{"formula": "hexagonal HfOsSi", "sg": "No. 189", "xc": "r²SCAN", "remark": "not checked against measurements; the lattice has imaginary phonons at 295 K in one or more functionals", "Fermi surface area (both spin channels included) [Å⁻²]": 20.8, "mean Fermi velocity vF [×10⁵ m/s]": 5.68, "density of states at the Fermi level [states/(eV atom)]": 0.400}